According to RPBE-D3//r²SCAN+rVV10, MeSO3H adsorbed on hydroxylated anatase TiO2(001), with 4.7 terminal OH per nm² (associative (non-dissociative) adsorption at 0.78 nm⁻²) (remark: not checked against measurements; the real surface's reconstruction is left out; at best metastable, as a reacted form is lower in r2SCAN+rVV10) has an adsorption energy, negative when adsorption is favourable of -0.86 eV.
At the RPA@PBEsol//r²SCAN+rVV10 level, MoF6 adsorbed on α-cristobalite SiO2(101) with 2.4 OSiMe3 and 2.4 OH per nm² (coverage 0.61 per nm², intact) (remark: not checked against measurements; one of several forms of this termination) shows an adsorption energy, negative when adsorption is favourable of -0.18 eV.
According to rev-vdW-DF2//r²SCAN+rVV10, HNEtMe adsorbed on bare Si(100), with buckled dimers (p(2×2)) (coverage 0.85 per nm², intact) (remark: the same calculation in r2SCAN+rVV10 missed its lab check) has an adsorption energy, negative when adsorption is favourable of -1.87 eV.
According to RPA+rSE@PBEsol//r²SCAN+rVV10, H₂O on Ge(100)-(2×1) with each dimer atom capped by a single Cl (associative (non-dissociative) adsorption at 0.78 nm⁻²) (remark: not checked against measurements) has an adsorption energy, negative when adsorption is favourable of -0.60 eV.
At the RPBE-D3//r²SCAN+rVV10 level, InCl3 adsorbed on hydroxylated monoclinic HfO2(-111), with 2.3 terminal OH and 2.3 bridging OH per nm² (coverage 0.76 per nm², intact) (remark: not checked against measurements; counts from the monomer, though the vapour can be largely dimers) shows an adsorption energy, negative when adsorption is favourable of -1.97 eV.
According to RPBE-D3//r²SCAN+rVV10, Hf(OtBu)4 adsorbed on 4H-SiC(0001), with one OH on each top Si atom (coverage 0.56 per nm², intact) (remark: not checked against measurements; an idealized termination) has an adsorption energy, negative when adsorption is favourable of -0.84 eV.
At the RPBE//rev-vdW-DF2 level, Mo(N(CH3)2)4 adsorbed on Si-terminated tetragonal MoSi2(112) precovered with 15.7 Si per nm² (1.65 nm² cell) (remark: the same calculation in rev-vdW-DF2 missed its lab check on clean surfaces; the surface itself rearranges; the layer rearranges into a lower form than its reference; an adsorbed state may be short-lived; the search may have missed a lower arrangement of the layer; the layer is metastable) shows a surface binding energy of the adsorbate, Eb (negative if bound) of -0.32 eV.
According to r²SCAN+rVV10//rev-vdW-DF2, MoCl₅* on C₂H₅-precovered Mo(110), 3.6 C₂H₅ nm⁻² (periodic surface cell of 1.12 square nanometres) (remark: the same calculation in rev-vdW-DF2 missed its lab check on clean surfaces; the layer rearranges into a higher form than its reference, and a lower one may exist; it may split as it lands) has a surface binding energy of the adsorbate, Eb (negative if bound) of -6.20 eV.
According to RPBE//rev-vdW-DF2, SiBr(CH₃)₃ adsorbed on the W (110) facet (remark: the same calculation in rev-vdW-DF2 missed its lab check) has a surface binding energy of the adsorbate, Eb (negative if bound) of 0.10 eV and a formation energy w.r.t. CH₄(g) + SiH₄(g) + HBr(g) + H₂(g) of 0.20 eV.
At the rev-vdW-DF2 level, Rh(C2H4)2(acac) adsorbed on Rh(111) precovered with 15.9 Si per nm² (1.57 nm² cell, acac: acetylacetonate) (remark: this method missed its lab check on clean surfaces) shows a surface binding energy of the adsorbate, Eb (negative if bound) of -1.00 eV.
According to RPBE-D3//r²SCAN+rVV10, ZnEt2 adsorbed on fluorinated monoclinic ZrO2(-111), with 18.0 F per nm² (associative (non-dissociative) adsorption at 0.75 nm⁻²) (remark: not checked against measurements; the surface is metastable, as it has a lower form; a bond of the surface opens) has an adsorption energy, negative when adsorption is favourable of -0.52 eV.
According to RPA+rSE@PBEsol//r²SCAN+rVV10, CH₄ adsorbed on OH-terminated amorphous Al₂O₃ (7.2 OH nm⁻²) (associative (non-dissociative) adsorption at 0.90 nm⁻²) (remark: not checked against measurements; one small patch, and a learned potential made the glass; the surface is metastable, as it has a lower form) has an adsorption energy, negative when adsorption is favourable of -0.19 eV.
At the RPBE//rev-vdW-DF2 level, Ru(EtCp)2 adsorbed on Ru(0001) precovered with 5.0 O per nm² (periodic surface cell of 1.59 square nanometres) (remark: the same calculation in rev-vdW-DF2 missed its lab check on clean surfaces) shows a surface binding energy of the adsorbate, Eb (negative if bound) of 0.76 eV and an adsorption energy relative to that on the clean surface (positive = destabilized) of 0.19 eV.
At the optB88-vdW//rev-vdW-DF2 level, SiCl₃CH₃ adsorbed on the Ir (111) facet (remark: the same calculation in rev-vdW-DF2 missed its lab check) shows a surface binding energy of the adsorbate, Eb (negative if bound) of -0.61 eV and a formation energy w.r.t. CH₄(g) + SiH₄(g) + HCl(g) + H₂(g) of -3.07 eV.
At the RPBE//rev-vdW-DF2 level, cyclo[CH(SiI₃)CHCHCHCH] adsorbate on the Si-terminated (110) surface of Mo₃Si (remark: the same calculation in rev-vdW-DF2 missed its lab check) shows a surface binding energy of the adsorbate, Eb (negative if bound) of -0.58 eV and a formation energy w.r.t. HI(g) + SiH₄(g) + CH₄(g) + H₂(g) of 4.29 eV.
At the rev-vdW-DF2//r²SCAN+rVV10 level, WCl₅ adsorbed on OH-terminated amorphous InGaZnO₄ (6.9 OH nm⁻²) (associative (non-dissociative) adsorption at 0.86 nm⁻²) (remark: not checked against measurements; one small patch, and a learned potential made the glass; the surface is metastable, as it has a lower form; a bond of the surface opens) shows an adsorption energy, negative when adsorption is favourable of -2.83 eV.
At the vdW-DF2 level, HCHO/NiAl(110), clean surface (associative (non-dissociative) adsorption at 1.08 nm⁻²) (remark: the same calculation in r2SCAN+rVV10 missed its lab check) shows an adsorption energy, negative when adsorption is favourable of -0.89 eV.
According to rev-vdW-DF2, dicobalt hexacarbonyl tert-butylacetylene adsorbed on TiN(111), with a full layer of NH in the places of the next N (associative (non-dissociative) adsorption at 0.68 nm⁻²) (remark: not checked against measurements; an idealized termination) has an adsorption energy, negative when adsorption is favourable of -1.03 eV.
At the r²SCAN+rVV10//rev-vdW-DF2 level, Si2H6 adsorbed on Si-terminated CoSi2(111) (remark: the same calculation in rev-vdW-DF2 missed its lab check; an adsorbed state has a lower form, perhaps behind a barrier) shows a surface binding energy of the adsorbate, Eb (negative if bound) of -0.33 eV and a ΔEf [SiH₄(g)/H₂(g) reference] of -0.21 eV.
At the RPBE//rev-vdW-DF2 level, HCN on the Si-terminated (111) surface of NiSi₂ (remark: the same calculation in rev-vdW-DF2 missed its lab check) shows a surface binding energy of the adsorbate, Eb (negative if bound) of -0.34 eV and an energy of formation from CH₄(g), NH₃(g) and H₂(g) of 2.86 eV.
At the optB88-vdW//rev-vdW-DF2 level, TiCl₃ on Si-precovered (13.2 nm⁻²), Si-terminated C54-TiSi₂(111) (periodic surface cell of 1.36 square nanometres) (remark: the same calculation in rev-vdW-DF2 missed its lab check on clean surfaces; the search may have missed a lower arrangement of the layer) shows a surface binding energy of the adsorbate, Eb (negative if bound) of -2.18 eV and an adsorption energy relative to that on the clean surface (positive = destabilized) of -0.21 eV.
At the RPBE-D3//r²SCAN+rVV10 level, acetic acid adsorbed on a free monolayer of h-BN (coverage 0.74 per nm², intact) (remark: not checked against measurements) shows an adsorption energy, negative when adsorption is favourable of -0.27 eV.
At the r²SCAN+rVV10 level, EtOH adsorbed on β-Si3N4(0001) with 6.0 NH2 and 6.0 NH per nm² (associative (non-dissociative) adsorption at 0.67 nm⁻²) (remark: not checked against measurements) shows an adsorption energy, negative when adsorption is favourable of -0.57 eV.
At the RPBE-D3//r²SCAN+rVV10 level, O₂/GaAs(110), clean surface (associative (non-dissociative) adsorption at 0.74 nm⁻²) (remark: the same calculation in r2SCAN+rVV10 missed its lab check; a bond of the surface opens) shows an adsorption energy, negative when adsorption is favourable of -0.67 eV.